We ran r2SCAN meta-GGA on HfScAl (space group P63/mmc) and found that its bulk modulus is 94 GPa.

We ran SOGGA11 on Pd4AuCuSn2 (space group Pmmm) and found that its density of states within about 0.2 eV of the Fermi level is 0.599 states/eV per atom.

We ran HSE06+BSE on Mg7MnO8 (space group P4/mmm) (+0.5% uniaxial strain along [110]) and found that its binding energy of the lowest direct exciton is 0.852 eV, its reflectance at 589 nm is 7.768 % and its refractive index at 589 nm is 1.773.

When 2H-WS2 is calculated with r²SCAN+rVV10, the shear modulus (Hill average) is 43.33 GPa, the Young's modulus (Hill average) is 105.2 GPa, the elastic constant C11 is 255.7 GPa, the elastic constant C12 is 59.70 GPa and the elastic constant C13 is 10.53 GPa. Experimentally, WS2 (P63/mmc) has a Young's modulus of 302.4 GPa (monolayer).

When Hf5C4N (space group R-3m) is calculated with DFT (PBEsol), the volume is 12.1 Å³/atom.

We ran r2SCAN meta-GGA on ZrWN2 (space group P-6) (-3% biaxial strain in the (0001) plane) and found that its strain normal to the (0001) plane is 1.803 %.

We ran MS-PBEl on LiS (space group P63/mmc) (+1.5% biaxial strain in the (0001) plane) and found that its hole mass (harmonic mean over directions) is 1.011 m_e, its energy relative to the unstrained cell is 1.986 meV/atom and its mean in-plane stress, positive in tension is 1.447 GPa.

We ran DFT (PBEsol) on SbSeO (space group I4/mmm) and found that its energy of formation is -0.74 eV/atom.

We ran DFT-LDA on La6Bi3PTe2 (space group C2/m) (remark: doubtful: it includes the strain energy of another functional's geometry) and found that its energy of formation is -1.36 eV/atom.

When CuAuSn8 (space group C222) is calculated with optB86b-vdW (remark: doubtful), the density of states within about 0.2 eV of the Fermi level is 0.455 states/eV per atom.

When VW3O8 (space group Pmmm) is calculated with r2SCAN meta-GGA, the density of states within about 0.4 eV of the Fermi level is 0.409 states/eV per atom.

When Cu4In3Sn3 (space group P3m1) is calculated with r2SCAN meta-GGA, the lattice constant a is 4.293 Å, the lattice constant c is 12.61 Å, the density is 7.879 g/cm³ and the mean distance to the nearest neighbour is 2.616 Å.